Computed values

- α-Al2O3 (space group R-3c), Si on Al's site next to interstitial H, net spin 1 μB at charge +1 and 0 μB at charge 0, in a metastable form at charge +1: r²SCAN (remark: one charge is never the lowest (negative U); such barriers missed their lab check, and real ones can be far lower) classical barrier for electron capture at charge state +1 (configuration-coordinate diagram) 0.20 eV, non-radiative electron-capture barrier by Marcus theory, starting from charge state +1 0.22 eV, hole capture barrier E_b (classical, CCD, initial charge state q = 0) 0.36 eV, Marcus barrier for hole capture in charge state 0 0.09 eV
- 4H-silicon carbide, (Mg_Si–v_Si) defect complex, on the quasi-cubic site of Si and the quasi-cubic site of Si, net spin 0 μB at charge 0 and 1 μB at charge -1, in a metastable form at charge 0: r²SCAN (remark: the same atoms are lower as another defect; may be a broken-symmetry spin state; from an extrapolated curve; such barriers missed their lab check, and real ones can be far lower) hole capture barrier E_b (classical, CCD, initial charge state q = -1) 0.11 eV
- monoclinic HfO2 (space group P21/c), interstitial H next to interstitial O, net spin 1 μB at charge 0 and 0 μB at charge -1: HSE (remark: one charge is never the lowest (negative U); such barriers missed their lab check, and real ones can be far lower) classical barrier for electron capture at charge state 0 (configuration-coordinate diagram) 0.72 eV, non-radiative electron-capture barrier by Marcus theory, starting from charge state 0 0.99 eV
- zinc-blende gallium arsenide (space group F-43m, cubic), Mo_i center, net spin 2 μB at charge +2 and 1 μB at charge +1: HSE (remark: from an extrapolated curve; such barriers missed their lab check, and real ones can be far lower) classical barrier for electron capture at charge state +2 (configuration-coordinate diagram) 1.02 eV, hole capture barrier E_b (classical, CCD, initial charge state q = +1) 0.08 eV
- low quartz (silica), (F_O–H_i) defect complex, net spin 1 μB at charge +1 and 0 μB at charge 0: HSE (remark: one charge is never the lowest (negative U); one vibration describes it poorly; such barriers missed their lab check, and real ones can be far lower) classical barrier for electron capture at charge state +1 (configuration-coordinate diagram) 2.26 eV
- Si2N2O (space group Cmc21), Mn on Si's site, net spin 3 μB at charge 0 and 4 μB at charge -1: HISS (remark: such barriers missed their lab check, and real ones can be far lower) hole capture barrier E_b (classical, CCD, initial charge state q = -1) 0.57 eV, Marcus barrier for hole capture in charge state -1 0.37 eV
- silicon-I, (B_Si–Pt_Si) defect complex, net spin 1 μB at charge 0 and 0 μB at charge -1: HSE (remark: from an extrapolated curve; such barriers missed their lab check, and real ones can be far lower) classical barrier for electron capture at charge state 0 (configuration-coordinate diagram) 0.28 eV, hole capture barrier E_b (classical, CCD, initial charge state q = -1) 1.82 eV
- HfZrO4 (HZO) (space group Pc, monoclinic), S_O center, on the O site with 2 Hf + 2 Zr neighbours at a mean 2.19 Å, net spin 1 μB at charge +5 and 0 μB at charge +4, in a metastable form at charge +4: DD-r2SCAN (remark: it has rearranged away from the named sites; one charge is never the lowest (negative U); an unsure charge correction; one vibration describes it poorly; a lower structure may be missing; the host also self-traps holes; such barriers missed their lab check, and real ones can be far lower) hole capture barrier E_b (classical, CCD, initial charge state q = +4) 0.02 eV, Marcus barrier for hole capture in charge state +4 0.05 eV
- wurtzite zinc oxide, C_O center, net spin 0 μB at charge +6 and 1 μB at charge +5, in a metastable form at charge +6: r²SCAN (remark: one charge is never the lowest (negative U); an unsure charge correction; one vibration describes it poorly; one charge would lose its carrier to a band; from an extrapolated curve; such barriers missed their lab check, and real ones can be far lower) classical barrier for electron capture at charge state +6 (configuration-coordinate diagram) 0.06 eV, non-radiative electron-capture barrier by Marcus theory, starting from charge state +6 0.01 eV, hole capture barrier E_b (classical, CCD, initial charge state q = +5) 0.42 eV, Marcus barrier for hole capture in charge state +5 0.34 eV
- wurtzite AlN (space group P63mc), vacancy of Al next to a vacancy of N, net spin 1 μB at charge -1 and 0 μB at charge -2: DD-r2SCAN (remark: the carrier changes its orbital on the way; from an extrapolated curve; such barriers missed their lab check, and real ones can be far lower) hole capture barrier E_b (classical, CCD, initial charge state q = -2) 1.06 eV
- bixbyite In2O3 (space group Ia-3), Ga on In's site next to a vacancy of In, on the In site with 6 O neighbours at a mean 2.19 Å and the In site with 6 O neighbours at a mean 2.19 Å, net spin 1 μB at charge -2 and 0 μB at charge -3, in a metastable form at charge -3: HSE (remark: one charge is never the lowest (negative U); the carrier changes its orbital on the way; such barriers missed their lab check, and real ones can be far lower) classical barrier for electron capture at charge state -2 (configuration-coordinate diagram) 0.13 eV, non-radiative electron-capture barrier by Marcus theory, starting from charge state -2 0.11 eV
- beta-gallium oxide, Se_O center, on the O site with 3 Ga neighbours at a mean 1.91 Å, net spin 1 μB at charge +1 and 0 μB at charge 0: HSE (remark: one charge is never the lowest (negative U); such barriers missed their lab check, and real ones can be far lower) classical barrier for electron capture at charge state +1 (configuration-coordinate diagram) 0.52 eV, non-radiative electron-capture barrier by Marcus theory, starting from charge state +1 0.74 eV
- wurtzite gallium nitride (space group P6_3mc, hexagonal), (Al_Ga–v_N) defect complex, net spin 0 μB at charge +3 and 1 μB at charge +2: HISS (remark: one charge is never the lowest (negative U); the pair isn't bound at some charges; from an extrapolated curve; such barriers missed their lab check, and real ones can be far lower) classical barrier for electron capture at charge state +3 (configuration-coordinate diagram) 1.16 eV
- cubic Y2O3 (space group Ia-3), Ge on Y's site, on the Y site with 6 O neighbours at a mean 2.28 Å, net spin 0 μB at charge -1 and 1 μB at charge -2, in a metastable form at charge -1: HSE (remark: one vibration describes it poorly; such barriers missed their lab check, and real ones can be far lower) classical barrier for electron capture at charge state -1 (configuration-coordinate diagram) 0.16 eV
- zinc-blende GaP (space group F-43m), interstitial H, net spin 0 μB at charge +1 and 1 μB at charge 0, in a metastable form at charge 0: HISS (remark: one charge is never the lowest (negative U); such barriers missed their lab check, and real ones can be far lower) hole capture barrier E_b (classical, CCD, initial charge state q = 0) 1.65 eV
- InGaZnO4 (IGZO) (space group P2/m, monoclinic), (Ga_Zn–v_Zn) defect complex, with its cations ordered, net spin 1 μB at charge +2 and 0 μB at charge +1: DD-r2SCAN (remark: one charge is never the lowest (negative U); from an extrapolated curve; such barriers missed their lab check, and real ones can be far lower) hole capture barrier E_b (classical, CCD, initial charge state q = +1) 0.01 eV
- zinc-blende indium phosphide, Ta_In center, net spin 0 μB at charge +2 and 1 μB at charge +1: HSE (remark: from an extrapolated curve; such barriers missed their lab check, and real ones can be far lower) classical barrier for electron capture at charge state +2 (configuration-coordinate diagram) 0.74 eV
- zinc-blende ZnS (space group F-43m), Cr on Zn's site, net spin 4 μB at charge 0 and 5 μB at charge -1: HSE (remark: such barriers missed their lab check, and real ones can be far lower) classical barrier for electron capture at charge state 0 (configuration-coordinate diagram) 0.14 eV, non-radiative electron-capture barrier by Marcus theory, starting from charge state 0 0.14 eV
- zinc-blende ZnSe (space group F-43m, cubic), P_Se center, net spin 1 μB at charge 0 and 0 μB at charge -1: HSE (remark: such barriers missed their lab check, and real ones can be far lower) classical barrier for electron capture at charge state 0 (configuration-coordinate diagram) 1.08 eV
- antiferrodistortive strontium titanate, Cu_Ti center, net spin 1 μB at charge 0 and 2 μB at charge -1, in a metastable form at charge 0: HISS (remark: may be a broken-symmetry spin state; the carrier changes its orbital on the way; depends on the cell's size; may include a distortion of the host itself; such barriers missed their lab check, and real ones can be far lower) hole capture barrier E_b (classical, CCD, initial charge state q = -1) 0.08 eV
- hafnon (hafnium silicate), Ni_Hf center, net spin 3 μB at charge -1 and 2 μB at charge -2: HISS (remark: a real capture probably passes through an excited state; such barriers missed their lab check, and real ones can be far lower) hole capture barrier E_b (classical, CCD, initial charge state q = -2) 0.25 eV, Marcus barrier for hole capture in charge state -2 0.22 eV
- C (space group Fd-3m), Cl on C's site, net spin 2 μB at charge -1 and 1 μB at charge -2: r²SCAN (remark: the carrier changes its orbital on the way; one charge would lose its carrier to a band; such barriers missed their lab check, and real ones can be far lower) classical barrier for electron capture at charge state -1 (configuration-coordinate diagram) 0.29 eV, non-radiative electron-capture barrier by Marcus theory, starting from charge state -1 0.30 eV
- α-quartz germanium dioxide (space group P3_121, trigonal), Mg_Ge center, net spin 0 μB at charge 0 and 1 μB at charge -1, in a metastable form at charge 0: HISS (remark: it has rearranged away from the named sites; a lower electronic state was found; one vibration describes it poorly; such barriers missed their lab check, and real ones can be far lower) hole capture barrier E_b (classical, CCD, initial charge state q = -1) 0.25 eV
- rutile TiO2 (space group P42/mnm), Pt on Ti's site, net spin 1 μB at charge +1 and 0 μB at charge 0: DD-r2SCAN (remark: depends on the cell's size; the host also self-traps holes; from an extrapolated curve; such barriers missed their lab check, and real ones can be far lower) hole capture barrier E_b (classical, CCD, initial charge state q = 0) 0.00 eV